Calculated properties

Q: What does GGA-PBEsol give for MgGeNSb in P3m1?
A: The average DOS within approximately ±0.2 eV of the Fermi level is 0.098 states/eV per atom, the Hill shear modulus is 20.73 GPa, the Hill Young's modulus EH is 55.27 GPa, the single-crystal elastic constant C11 is 109.8 GPa, the single-crystal elastic constant C12 is 36.72 GPa and the single-crystal elastic constant C13 is 26.88 GPa.

Q: What does r2SCAN+D3(BJ) give for fcc gold (uniaxially strained by -0.8% along [001])?
A: The average DOS within approximately ±0.2 eV of the Fermi level is 0.268 states/eV per atom, the average vF is 14.33 10⁵ m/s, the strain energy per atom is 0.175 meV atom⁻¹ and the uniaxial normal stress (compression negative) is -0.331 GPa.

Task: estimate the r²SCAN result for NbHfGe2 in R-3m.
Answer: average DOS within approximately ±0.2 eV of the Fermi level 0.538 states/eV per atom and average vF 4.141 10⁵ m/s

Task: estimate the rSCAN result for GaInNAs in P3m1 (+1% (11-20) biaxial strain).
Answer: average DOS within approximately ±0.2 eV of the Fermi level 0.083 states/eV per atom

Task: estimate the r²SCAN result for Ag2In2NF in P4mm (at 10 GPa).
Answer: average DOS within approximately ±0.2 eV of the Fermi level 0.125 states/eV per atom

Q: What does GGA-PBEsol give for delta-WN in P-6m2?
A: The average DOS within approximately ±0.2 eV of the Fermi level is 0.496 states/eV per atom, the average vF is 7.239 10⁵ m/s, the Hill shear modulus is 181.8 GPa, the Hill Young's modulus EH is 474.6 GPa, the single-crystal elastic constant C11 is 688.2 GPa and the single-crystal elastic constant C12 is 205.7 GPa.
When WN (phase not stated) is measured, the Young's modulus is 390 GPa (single crystal).

Q: What does LAK give for CoRu2 in P-3m1?
A: The average DOS within approximately ±0.2 eV of the Fermi level is 0.930 states/eV per atom, the average vF is 4.754 10⁵ m/s, the electron spin polarization in an energy window around EF is -10.51 % and the largest on-site spin moment is 2.102 μB.

Task: estimate the DFT-LDA result for MoTaS4 in P-6m2.
Answer: average DOS within approximately ±0.2 eV of the Fermi level 0.383 states/eV per atom

Task: estimate the GGA-PBEsol result for CoAl in P-6m2 (lattice fixed to that of TiCo).
Answer: average DOS within approximately ±0.2 eV of the Fermi level 0.672 states/eV per atom, average vF 4.349 10⁵ m/s, electron spin polarization in an energy window around EF -29.10 % and largest on-site spin moment 0.716 μB

Q: What does WC give for Pd2Ni2GeSi3 in Pm?
A: The average DOS within approximately ±0.2 eV of the Fermi level is 0.337 states/eV per atom.

Task: estimate the GGA-PBE result for SnCoLa2O6 in Fm-3m.
Answer: average DOS within approximately ±0.2 eV of the Fermi level 0.624 states/eV per atom, electron spin polarization in an energy window around EF -84.33 % and largest on-site spin moment 2.401 μB

Q: What does WC give for AlTa2CN2 in Pm?
A: The average DOS within approximately ±0.2 eV of the Fermi level is 0.346 states/eV per atom.

Q: What does GGA-PBE give for CrZrN2 in P4/mmm (+1.5% (001) biaxial strain)?
A: The average DOS within approximately ±0.2 eV of the Fermi level is 0.392 states/eV per atom, the average vF is 5.235 10⁵ m/s, the electron spin polarization in an energy window around EF is 32.39 %, the largest on-site spin moment is 2.858 μB, the strain energy per atom is 7.332 meV atom⁻¹ and the mean biaxial stress (tension positive) is 6.927 GPa.

Task: estimate the BLYP result for NiCdCa2O6 in P4/mmm.
Answer: average DOS within approximately ±0.2 eV of the Fermi level 0.651 states/eV per atom and electron spin polarization in an energy window around EF -63.10 %

Task: estimate the LAK result for Nb2BiAsS4 in P-3m1.
Answer: average DOS within approximately ±0.2 eV of the Fermi level 0.238 states/eV per atom

Task: estimate the optB88-vdW result for Hf2SeTe3 in P3m1 (on the lattice of W2SeTe3).
Answer: average DOS within approximately ±0.2 eV of the Fermi level 0.755 states/eV per atom

Q: What does GGA-PBEsol give for Ni2ZrHfSi4 in Pm (+0.75% (001) biaxial strain)?
A: The average DOS within approximately ±0.2 eV of the Fermi level is 0.294 states/eV per atom, the strain energy per atom is 1.111 meV atom⁻¹ and the mean biaxial stress (tension positive) is 1.813 GPa.

Task: estimate the WC result for NiScO3 in P4mm (at 3 gigapascals).
Answer: average DOS within approximately ±0.2 eV of the Fermi level 0.278 states/eV per atom

Q: What does GGA-PBEsol give for WVN2 in Amm2 (uniaxial ε_[001] = +3%, ε⊥ = 0)?
A: The average DOS within approximately ±0.2 eV of the Fermi level is 0.513 states/eV per atom, the strain energy per atom is 16.79 meV atom⁻¹ and the uniaxial normal stress (compression negative) is 19.14 GPa.

Q: What does GGA-PBE give for MoVTaSi6 in P2?
A: The average DOS within approximately ±0.2 eV of the Fermi level is 0.401 states/eV per atom.

Task: estimate the PBE+D3(BJ) result for In2SSeTe in R3m (on the lattice of Sb2SSeTe).
Answer: average DOS within approximately ±0.2 eV of the Fermi level 0.209 states/eV per atom

Q: What does LAK give for GaAlNAs in P3m1?
A: The average DOS within approximately ±0.2 eV of the Fermi level is 0.073 states/eV per atom.

Q: What does DFT-LDA give for dipalladium silicide in P-62m?
A: The average DOS within approximately ±0.2 eV of the Fermi level is 0.203 states/eV per atom.

Task: estimate the GGA-PBEsol result for SbAlPAs in Pmm2.
Answer: average DOS within approximately ±0.2 eV of the Fermi level 0.242 states/eV per atom and average vF 6.351 10⁵ m/s

Q: What does GGA-PBE give for Ga2Al2N3P in Pmm2?
A: The average DOS within approximately ±0.2 eV of the Fermi level is 0.044 states/eV per atom.

Task: estimate the GGA-PBEsol result for Hf5CN4 in R-3m (uniaxially strained by +2% along [0001]).
Answer: average DOS within approximately ±0.2 eV of the Fermi level 0.282 states/eV per atom, strain energy per atom 5.029 meV atom⁻¹ and uniaxial normal stress (compression negative) 7.127 GPa

Task: estimate the SCAN result for V2TiZrN4 in P2/m (+2.4% (001) biaxial strain) (remark: doubtful).
Answer: average DOS within approximately ±0.2 eV of the Fermi level 0.556 states/eV per atom

Task: estimate the r²SCAN result for ordered TaAs0.5P0.5 in Imm2 (-2% (001) biaxial strain).
Answer: average DOS within approximately ±0.2 eV of the Fermi level 0.118 states/eV per atom, strain energy per atom 16.14 meV atom⁻¹ and mean biaxial stress (tension positive) -7.883 GPa

Task: estimate the optB88-vdW result for CuMg2GeO4 in Cm (uniaxial ε_[001] = +1.5%, ε⊥ = 0).
Answer: average DOS within approximately ±0.2 eV of the Fermi level 0.317 states/eV per atom, strain energy per atom 0.874 meV atom⁻¹ and uniaxial normal stress (compression negative) 1.978 GPa

Task: estimate the GGA-PBEsol result for Tl in Fm-3m.
Answer: average DOS within approximately ±0.2 eV of the Fermi level 0.565 states/eV per atom and average vF 11.21 10⁵ m/s

Q: What does DFT-LDA give for Mo2TiS5Se in P3m1?
A: The average DOS within approximately ±0.2 eV of the Fermi level is 0.207 states/eV per atom.

Q: What does revPBE give for Bi2In3Ag3 in Pm (-1% (001) biaxial strain)?
A: The average DOS within approximately ±0.2 eV of the Fermi level is 0.383 states/eV per atom.